Simulation summary

Formula & Space group & Theory & Remark & Conduction-band effective mass [mₑ] \\
\hline
NaLi$_2$F$_3$ & I4/mmm & DFT (LDA) & - & 0.63 \\
LaSH & P6$_3$/mmc & DFT (r2SCAN) & - & 0.46 \\
Cs2AuBr & Fm-3m & HSEsol & - & 0.37 \\
Mg$_2$Cl$_3$Br & Pmm2 & HSE06+D3(BJ) & - & 0.37 \\
Cs$_4$K$_2$Rb$_2$SeS$_3$ & Fmm2 & GAM & - & 0.33 \\
BaCdF$_4$ & Cmc2$_1$ & DFT (r2SCAN) & - & 0.59 \\
Ba$_4$Zr$_3$PbO$_{12}$ & Im$\bar{3}$m & AM05 & - & 0.37 \\
Rb$_2$LaBiTe$_3$S & Pm & DFT (r2SCAN) & doubtful & 0.33 \\
KNa$_3$S$_2$ & P$\bar{4}$m2 & DFT (r2SCAN) & - & 0.33 \\
MgSeO$_4$ & I$\bar{4}$ & DFT (PBEsol) & - & 0.69 \\
Mg$_2$Hg$_4$Se$_5$Te & P3m1 & MGGAC & doubtful: the gap is so narrow that the bands may be inverted & 0.09 \\
Be2TeO & Cmmm & mBJ & doubtful & 0.38 \\
Sc$_2$O$_2$S & P$\bar{3}$m1 & TASK & - & 0.81 \\
Rb2Na2Mg3ZnAs4 & Fmm2 & mBJ & - & 0.24 \\
CsRb$_2$KAu$_2$Bi$_2$ & Pm & DFT (PBEsol) & - & 0.24 \\
Ca$_2$SeH$_2$ & P$\bar{3}$m1 & r2SCAN+D4 & - & 0.58 \\
P2Te3 & C2/m & DFT (LDA) & doubtful: the gap is so narrow that the bands may be inverted & 0.11 \\
SrPbSO6 & P312 & HISS+SOC & - & 0.50 \\
Ba$_7$SrO$_8$ & P$\bar{6}$m2 & PBEsol+D3(BJ) & - & 0.51 \\
CsIF & I4/mmm & SG4 & - & 0.92 \\
Mg$_3$Zn$_3$SSe$_2$Te$_3$ & Pm & DFT (LDA) & - & 0.14 \\
Hg2Zn2STe3 & Pm & mBJ & - & 0.10 \\
BaPb$_5$Sr$_2$Ta$_4$O$_{18}$ & P$\bar{6}$ & DFT (r2SCAN) & - & 1.16 \\
PbB2SeS3 & C2 & TASK & - & 0.74 \\
Fr3TeSe & P-6 & r2SCAN+rVV10 & doubtful & 0.48 \\
Cd$_8$S$_6$TeSe & Pm & hybrid DFT (HSE06) & - & 0.15 \\
Ba$_3$SrMg$_2$As$_4$ & Cm & DFT (PBEsol) & - & 0.35 \\
Y$_2$O$_2$ClI & P4mm & DFT (PBEsol) & doubtful & 0.55 \\
Sn$_4$S$_7$Te & R3m & HISS & - & 0.36 \\
Sr2Bi2S5 & C2/m & DFT (PBEsol) & - & 0.36 \\
Pb$_2$HfOS$_3$ & Immm & AM05 & - & 0.21 \\
Ag$_2$InAlTe$_2$Se$_2$ & P1 & optPBE-vdW & - & 0.06 \\